Ta3W (Immm) / DFT-LDA / calculated E_gap 0.00 eV
In2Ga3As5 (Cm) / PET-OMat-S (machine-learned potential) / min. optical phonon freq. at Γ (imag. as negative) 46.91 1/cm
Ta2V2NbCr7Mo4 (I-42m) / DFT (PBEsol) / electronic density of states near the Fermi level (within about 0.4 eV) 0.682 states/eV per atom
V6NiSi (Pm-3) / DFT (r2SCAN) / magnetic moment 0.35 μ_B/atom